* Sc3Ir2Hg3 (space group P-62m), on the lattice of Sc3Ir2Ag3: PBEsol bulk modulus 150 GPa
* FeRhCo2 (space group P4/mmm, no. 123): v2-sregTM total magnetic moment per atom 1.80 μ_B/atom
* In2Ga2SeTe3 (space group Fmm2): optB88-vdW calculated band-gap energy 0.00 eV
* Ca4Bi2O (space group I4/mmm, no. 139), +3.6% shear strain between [001] and [100]: GLLB-SC CBM effective mass 0.26 m_0
* BeCdZnSe3 (space group Imm2, no. 44): PET-OMAD-S (machine-learned potential) lowest optical-branch frequency at the BZ center (negative for an imaginary mode) 50.19 1/cm
* PdSi2 (space group Pnnm, no. 58): r2SCAN calculated band-gap energy 0.00 eV
* Co6LiZnGa4 (space group I4/mmm): HSE06 calculated band-gap energy 0.00 eV
* PbCd3Te4 (space group R3m, no. 160): HSE06 volume per atom 38.1 Å^3/atom
* MnNF (space group Pmn2_1, no. 31), at 4 GPa: LAK total magnetic moment per atom 0.00 μ_B/atom
* PdAgCuO4 (space group Imma), -1% biaxial strain in the (001) plane: MACE-MPA-0 (machine-learned potential) volume per atom 12.3 Å^3/atom
* cubic perovskite SrFeO3 (space group Pm-3m), -1% biaxial strain in the (111) plane: r2SCAN a-axis lattice constant 3.815 Å, ρ_calc 5.728 g/cm^3, average nearest-neighbor distance ⟨dNN⟩ 2.063 Å, shortest Fe nearest-neighbour distance 1.907 Å, longest Fe–X distance (X = first-shell neighbor) 1.907 Å, ε⊥ (normal to the (111) plane) 0.490 %; vs experiment: unstrained SrFeO3 (perovskite, Pm-3m): a = 3.87 Å, density = 5.488 g/cm³ (from unit-cell volume)
* MnCoSb3 (space group Cmmm, no. 65): rev-vdW-DF2 volume per atom 20.9 Å^3/atom
* Cs2AgCoCl6 (space group P-3m1, no. 164): B3LYP calculated lowest direct bandgap 2.807 eV
* PbNbF6 (space group Fm-3m, no. 225): MS1 volume per atom 22.0 Å^3/atom
* Ti2ZrRuN4 (space group P-6m2): HSE06 near-Fermi-level density of states (DOS, window half-width ≈ 0.2 eV) 0.575 states/eV per atom
* In5AlN4Sb2 (space group P3m1, no. 156): PET-OMAD-S (machine-learned potential) formation enthalpy -0.10 eV atom⁻¹
* Fe2V2O7 (space group C2/c): PET-OMat-S (machine-learned potential) volume per atom 14.5 Å^3/atom
* Li2PbCrO4 (space group I-42m, no. 121): SCAN CBM effective mass 1.01 m_0
* Ca3Cu2Hg2P4 (space group P-3m1, no. 164): PBEsol (remark: without LO-TO splitting) top zone-centre optical mode 265 1/cm
* Ge2N2O (space group Cmc2_1, no. 36), +3.38% shear strain between [100] and [010]: HSE06 calculated lowest direct bandgap 4.590 eV, strain energy Es 2.512 meV atom⁻¹, shear stress σs 1.707 GPa
* Y3LuC3 (space group Cc, no. 9): PBEsol volume per atom 16.4 Å^3/atom
* AlBiSiS (space group P3m1, no. 156): LDA volume per atom 25.4 Å^3/atom
* lanthanum vanadite (space group Imma, no. 74): HSE12 maximum local spin moment 1.608 μ_B; vs experiment: LaVO3 (phase not stated): ordered moment = 1.31 μB (for V, 4.2 K)
* W3ReS8 (space group P-6m2, no. 187), +1.5% biaxial strain in the (0001) plane: rev-vdW-DF2 near-Fermi-level density of states (DOS, window half-width ≈ 0.4 eV) 0.299 states/eV per atom, strain energy Es 4.875 meV atom⁻¹, mean in-plane normal stress in the tension-positive convention 2.960 GPa